First-principles data

- Mo(110) with adsorbed Mo(CH₂CHCHCH₂)₂(CH₂CHCCH₂): rev-vdW-DF2 Bader net charge Q_ads -3.42 e, ΔΦ upon adsorption (1 adsorbate per 1.75 nm²) -0.99 eV, top harmonic vibrational frequency of the adsorbed species 3040 1/cm
- SiCl₄ on non-crystalline HfO₂ with 6.7 F per nm², coverage 0.84 per nm², intact: r²SCAN+rVV10 (remark: one small patch, and a learned potential made the glass; the surface is metastable, as it has a lower form; at best metastable, as a reacted form is lower in r2SCAN+rVV10) sum of the net atomic Bader charges over the adsorbate 0.03 e, vacuum-level change caused by the adsorbate -0.39 eV
- atomic Si adsorbed on Co/Si-terminated CoSi(100) precovered with 14.1 Si per nm², 1.56 nm² cell: rev-vdW-DF2 (remark: an adsorbed state may be short-lived) Bader net charge Q_ads 0.24 e, Δφ on adsorption 0.12 eV, top harmonic vibrational frequency of the adsorbed species 331 1/cm
- α-cristobalite SiO₂(101) with 4.9 Si-CH₃ per nm² and adsorbed GeH₄, coverage 0.61 per nm², intact: r²SCAN+rVV10 sum of the net atomic Bader charges over the adsorbate 0.01 e, vacuum-level change caused by the adsorbate 0.04 eV
- TaBr2 adsorbed on N-terminated ε-TaN(10-11): rev-vdW-DF2 Bader net charge Q_ads 0.41 e, ΔΦ upon adsorption (1 adsorbate per 1.12 nm²) 0.48 eV, top harmonic vibrational frequency of the adsorbed species 244 1/cm
- (3-aminopropyl)triethoxysilane adsorbed on Ru(0001), with a full layer of H in fcc hollows, coverage 0.63 per nm², intact: r²SCAN+rVV10 (remark: at best metastable, as a reacted form is lower in r2SCAN+rVV10) sum of the net atomic Bader charges over the adsorbate 0.16 e, ΔΦ -0.92 eV
- EtI adsorbed on amorphous Si2N2O with 1.7 NH2, 3.4 OH and 3.4 NH per nm², coverage 0.85 per nm², intact: r²SCAN+rVV10 (remark: one small patch, and a learned potential made the glass; the surface is metastable, as it has a lower form) sum of the net atomic Bader charges over the adsorbate 0.03 e, vacuum-level change caused by the adsorbate -0.33 eV
- Al(CH₃O)/Al₃Ta(110) (Al-terminated): rev-vdW-DF2 Bader net charge Q_ads -0.33 e, ΔΦ upon adsorption (1 adsorbate per 1.4 nm²) -0.34 eV, top harmonic vibrational frequency of the adsorbed species 3024 1/cm
- HCOO adsorbed on Rh(111) precovered with 11.9 F per nm², 1.01 nm² cell: rev-vdW-DF2 Bader net charge Q_ads -0.27 e, Δφ on adsorption -0.73 eV, top harmonic vibrational frequency of the adsorbed species 3003 1/cm
- SiH3(NMe2) adsorbed on hydroxylated bixbyite Y2O3(111), with 3.1 bridging OH per nm², coverage 0.52 per nm², intact: r²SCAN+rVV10 sum of the net atomic Bader charges over the adsorbate 0.02 e, vacuum-level change caused by the adsorbate 0.31 eV
- Mo(NH₂)(PF₃)₃/β-Mo₂N(001) (mixed Mo/N termination): rev-vdW-DF2 Bader net charge Q_ads -1.20 e, ΔΦ upon adsorption (1 adsorbate per 1.62 nm²) 0.87 eV, top harmonic vibrational frequency of the adsorbed species 3443 1/cm
- adsorbed CH on Si-terminated CoSi₂(111) carrying 8.1 pre-adsorbed O per nm², 1.12 nm² cell: rev-vdW-DF2 (remark: the surface itself rearranges; the layer rearranges into a lower form than its reference; an adsorbed state may be short-lived; the layer has a lower arrangement that the search missed; the search may have missed a lower arrangement of the layer; may include a further rebuilding of the surface) Bader net charge Q_ads -1.39 e, Δφ on adsorption 0.06 eV, top harmonic vibrational frequency of the adsorbed species 2949 1/cm
- atomic Si adsorbed on Mo/Si-terminated tetragonal MoSi2(110): rev-vdW-DF2 Bader net charge Q_ads 0.07 e, ΔΦ upon adsorption (1 adsorbate per 1.25 nm²) 0.16 eV, top harmonic vibrational frequency of the adsorbed species 332 1/cm
- CH₃CH₂CH on Ni-terminated δ-Ni₂Si(100), indexed with b < a < c: rev-vdW-DF2 Bader net charge Q_ads -0.75 e, ΔΦ upon adsorption (1 adsorbate per 1.05 nm²) -0.25 eV, top harmonic vibrational frequency of the adsorbed species 3005 1/cm
- Al(CH3CH(CH3)O)(N(CH3)2) adsorbed on Al-terminated Al3Ti(110): rev-vdW-DF2 Bader net charge Q_ads -0.77 e, ΔΦ upon adsorption (1 adsorbate per 1.4 nm²) -0.93 eV, top harmonic vibrational frequency of the adsorbed species 3023 1/cm
- Al(C₂H₅)₃ on Al-terminated RuAl(100) with 4.7 preadsorbed C₂H₅ per nm², 1.07 nm² cell: rev-vdW-DF2 Bader net charge Q_ads -0.02 e, Δφ on adsorption 0.27 eV, top harmonic vibrational frequency of the adsorbed species 2987 1/cm
- pyrrolidine adsorbed on hydroxylated α-Al2O3(0001), with 15.3 bridging OH per nm², coverage 0.73 per nm², intact: r²SCAN+rVV10 sum of the net atomic Bader charges over the adsorbate 0.05 e, vacuum-level change caused by the adsorbate -0.31 eV
- Ni(cyclo[CCHCHCHCH])Cp adsorbed on Ni(111): rev-vdW-DF2 Bader net charge Q_ads -0.31 e, ΔΦ upon adsorption (1 adsorbate per 1.32 nm²) -1.02 eV, top harmonic vibrational frequency of the adsorbed species 3151 1/cm
- adsorbed SiH₂Cl on Si–Ti-terminated C54-TiSi₂(131) (lattice constants ordered a < b < c): rev-vdW-DF2 Bader net charge Q_ads -0.49 e, ΔΦ upon adsorption (1 adsorbate per 1.11 nm²) 0.56 eV, top harmonic vibrational frequency of the adsorbed species 1385 1/cm
- Ir(111) with adsorbed Ir(C₂H₄)F₅: rev-vdW-DF2 Bader net charge Q_ads -0.97 e, ΔΦ upon adsorption (1 adsorbate per 1.03 nm²) 0.34 eV, top harmonic vibrational frequency of the adsorbed species 3139 1/cm
- AlMe2(OiPr) adsorbed on fluorinated β-Ga2O3(010), with 2.9 terminal F and 8.7 bridging F per nm², coverage 0.73 per nm², intact: r²SCAN+rVV10 (remark: the surface is metastable, as it has a lower form; at best metastable, as a reacted form is lower in r2SCAN+rVV10; a bond of the surface opens) sum of the net atomic Bader charges over the adsorbate 0.31 e, vacuum-level change caused by the adsorbate -0.83 eV
- adsorbed BCl₃ on bare Ti(0001), coverage 0.84 per nm², intact: r²SCAN+rVV10 (remark: the slab's magnetism is unchecked; the slab's magnetism is probably much exaggerated; at best metastable, as a reacted form is lower in r2SCAN+rVV10; some Bader basins are ill defined) sum of the net atomic Bader charges over the adsorbate -1.32 e
- acetic acid adsorbed on Si(111), with one H on each top Si atom, coverage 0.87 per nm², intact: r²SCAN+rVV10 (remark: at best metastable, as a reacted form is lower in r2SCAN+rVV10) sum of the net atomic Bader charges over the adsorbate -0.03 e, vacuum-level change caused by the adsorbate -0.18 eV
- Ta(NtBu)(NEt2)3 adsorbed on fluorinated wurtzite ZnO(10-10), with 11.9 F per nm², coverage 0.50 per nm², intact: r²SCAN+rVV10 (remark: the surface is metastable, as it has a lower form; a bond of the surface opens) sum of the net atomic Bader charges over the adsorbate 0.46 e, vacuum-level change caused by the adsorbate -1.48 eV